Computed values

r²SCAN on HSE06 geometries gives substitutional Pt on the Al site in α-Al₂O₃ (charge -2, spin 1/2, about C1 symmetry, nucleus: Pt with 3 O at 2.01 to 2.12 Å, part of the defect and with the most spin) (remark: transition-metal guests' couplings missed their lab check; this charge is never the stable one; the orbital term is left out, and may be large; in a test radical the isotropic part was over 25% off the all-electron value) an axial hyperfine parameter b for platinum-195 (defined by A∥ = a + 2b) of -253 MHz.

r²SCAN + one-dimensional multiphonon theory with HSE06 coupling predicts that Ge on Si's site next to a vacancy of Si in 4H-SiC (P63mc) (on the quasi-cubic site of Si and the quasi-cubic site of Si, net spin 2 μB at charge -2 and 1 μB at charge -3) (remark: the spin is unsure; the pair isn't bound at some charges; such values missed their lab check badly, and real capture can be far faster) has a direct MPE electron capture cross section at room temperature (initial charge -2) of 7.1e-21 cm².

hybrid DFT (HSE06) gives monoclinic HfO₂ (P21/c) alloyed with Sr and W at 3.12% and 3.12% of the metal sites, respectively (stress-free, one quasi-random Hf30SrWO64 cell) (remark: not checked against measurements) a smallest of the three pseudocubic lattice parameters of 5.142 Å, an intermediate pseudocubic lattice constant of 5.184 Å and a long-axis lattice parameter of the pseudocubic cell of 5.313 Å.

r²SCAN on HSE06 geometries predicts that K on Ga's site in wurtzite GaN (P63mc) (charge -1, spin 1/2, about Cs symmetry, nucleus: Ga with 4 N at 1.93 to 1.94 Å, 1.94 Å from the atom with the most spin, mean of 2 alike) (remark: the isotropic part lacks core polarization; in a test radical the isotropic part was over 25% off the all-electron value) has an isotropic hf interaction constant a of ⁶⁹Ga of -85.5 MHz and a Ga-69 dipolar hyperfine constant A_dip (A∥ = A_iso + 2A_dip) of -1.90 MHz.

hybrid DFT (HSE06) gives Ca on Ga's site next to In on Ga's site in β-Ga2O3 (C2/m) (charge 0, spin 1/2, on the Ga site with 6 O at a mean 2.00 Å and the Ga site with 6 O at a mean 2.00 Å, about C1 symmetry, nucleus: Ga with 6 O at 1.93 to 2.06 Å, 2.06 Å from the atom with the most spin) (remark: the isotropic part lacks core polarization) an isotropic hf interaction constant a of ⁶⁹Ga of -44.6 MHz and a Ga-69 dipolar hyperfine constant A_dip (A∥ = A_iso + 2A_dip) of -0.51 MHz.

DFT (r2SCAN) gives substitutional F on the O site complexed with a H interstitial in alpha-quartz SiO₂ (P3₂21, No. 154) (net spin 1 μB at charge +1 and 0 μB at charge 0) (remark: one charge is never the lowest (negative U); one vibration describes it poorly; such values missed their lab check) a ħω_eff, charge state q = +1, along the +1/0 configuration coordinate of 43 meV, a Huang–Rhys factor S for relaxation in charge state 0 from the geometry of charge state +1 of 80, a ħω_eff, charge state q = 0, along the +1/0 configuration coordinate of 45 meV and a PL band width W(0 K) for electron capture by the +1 state of 0.67 eV.

r²SCAN with a full core hole predicts that an O atom (neighbours Ga at 1.84 Å (which has 4 O), Ga at 1.95 Å (4 O), Ga at 2.09 Å (4 O); 1.99 Å from the defect) at an O vacancy (charge +2; the missing O was bonded to 3 Ga; nearest metals Ga at 1.7 Å, Ga at 2.4 Å, Ga at 2.7 Å, Ga at 2.9 Å and Ga at 3.2 Å) in amorphous oxide of Ga and Zn in the atomic ratio 5:1 (remark: such values missed their lab check; a learned potential made the glass) has an E_onset(with defect) − E_onset(without defect) for the same atom's O K-edge absorption of -0.12 eV and an O K-edge NEXAFS centroid shift referenced to the same atom without the defect of -0.55 eV.

r²SCAN ΔSCF on r²SCAN+rVV10 geometries predicts that an N atom (in C9H17N2Zr; bonded to 2 C and Zr; N-C 1.45 Å, N-Zr 2.10 Å) of the adsorbed product of the step O-H* + ZrCp(NMe2)3 → O-Zr(C5H5)(NMe2)2* + HNMe2 on hydroxylated m-HfO₂(1̄11) surface with terminal OH, bridging OH and H₂O coverages of 2.3, 2.3 and 2.3 nm⁻² (coverage 0.76 per nm²) (remark: not checked against measurements; the product may have lower forms) has a N 1s CLS relative to gas-phase ZrCp(NMe2)3 reference (N bonded to 2 C and Zr, mean over 3 atoms) of -0.81 eV, an initial-state part of the N 1s shift (relative to N bonded to 2 C and Zr in gaseous ZrCp(NMe2)3, a mean over 3 such atoms) of 0.01 eV and a final-state (screening) part of the N 1s shift (relative to N bonded to 2 C and Zr in gaseous ZrCp(NMe2)3, a mean over 3 such atoms) of -0.82 eV.

r²SCAN+rVV10 gives a wurtzite-type Al₀.₆₇Sc₀.₃₃N(0001) capacitor with Si-terminated NiSi₂(111) electrodes at zero bias (8 cation planes thick, ordered alloy with zigzag chains of the rarer cation, fluorite-type NiSi2 strained to fit the film, abrupt single-domain model, polarized from bottom to top, with one N vacancy in the outermost layer at the top interface, one per 83 Å², neutral cell, planes counted from the interface that the polarization points away from) (remark: not checked against measurements) an average Bader charge of the cations in cation plane 1 of 2.22 e, an average Bader charge of the cations in cation plane 2 of 2.23 e, an average Bader charge of the cations in cation plane 3 of 2.23 e, an average Bader charge of the cations in cation plane 4 of 2.23 e, an average Bader charge of the cations in cation plane 5 of 2.23 e and an average Bader charge of the cations in cation plane 6 of 2.22 e.

r²SCAN+rVV10 gives an F atom (bonded to 2 Zn of the surface) of reacted F2 (split into 2 × F (on Zn)) on fluorinated wurtzite ZnO(10-10), with 11.9 F per nm² (coverage 0.75 per nm²) (remark: the surface is metastable, as it has a lower form; other products may be lower) a minimum F–Zn bond distance to the substrate of 2.00 Å, a longest adsorbate–surface F–Zn bond of 2.06 Å and a height z (z = 0 at the top heavy atom of the adsorbate-free surface) of -2.6 Å.

a mean-field microkinetic model on optB88-vdW//rev-vdW-DF2 (worse than guessing on published processes) gives the thermal ALD cycle WBr₅ / purge / NH₃ / purge for W on W(110) (doses: 10 Pa for 2 s then 100 Pa for 10 s, with 5 s purges) (remark: this model missed its lab check; saturation is unsure, as dense layers rebuild the surface; no growth of W, with solid W2N favoured; that may be false, as this functional puts deposition too far uphill) a net growth per cycle of tungsten at a deposition temperature of 100 °C of 0.00 atoms/nm².

DFT (r2SCAN) gives near-interface Si dangling bond (back bonds: 2 Si, 1 O) in HfO₂ on Si(001) (0.4 Å into the Si from interface 1, the upper (001) face of Si against HfO2, total charge 0, reaction: Si-F + H2O → Si-OH + HF) (remark: one path at one site in one model; an end point may not be fully relaxed; not checked against measurements) an energy change of the reaction (products minus reactants) of 0.67 eV.

r²SCAN+rVV10 on rev-vdW-DF2 geometries gives an ordered monolayer of the thiol C2H6S (R-SH → RS* + ½ H2, R = ethyl) on bare Al(111) (4.84 molecules per nm², 1 per cell) (remark: not checked against measurements) a work function of the surface without the monolayer of 4.20 eV.

PBE0-D3(BJ)//ωB97X-D3(BJ) gives the gas-phase protolysis MoH2(EtCp)2 + N2H4 → MoH(NH2NH)(EtCp)2 + H2 (remark: the same calculation in ωB97M-V missed its lab check on activation energies) a singlet TS enthalpy relative to isolated reactants (T = 298 K) of 234.7 kJ mol⁻¹.

DFT (r2SCAN) gives an As vacancy with extra H near the As-terminated GaAs(001)/Al₂O₃ interface (0.7 Å into the GaAs from interface 1, the upper As-terminated (001) face of GaAs against Al2O3) (remark: one site in one model; includes a wider rearrangement of the stack; the defect moves or rebonds away from this site; not checked against measurements) a H removal energy referenced to the free atom at E_F = E_v + E_g of GaAs (positive if bound) of 3.21 eV.

DD-PBE0 on HSE06 geometries gives substitutional Zr on the Al site complexed with a H interstitial in wurtzite AlN (charge +1, spin 1/2, about Cs symmetry, nucleus: N with 4 Al at 1.89 to 1.90 Å, 2.29 Å from the atom with the most spin) (remark: this charge is never the stable one) an isotropic ¹⁴N hfcc of 8.49 MHz, a ¹⁴N dipolar HFCC A_dip (A∥ = A_iso + 2A_dip) of 3.67 MHz, a C_Q(¹⁴N) of -0.10 MHz and a spin-up minus spin-down electron count in the atom's Voronoi cell of 0.066 electrons.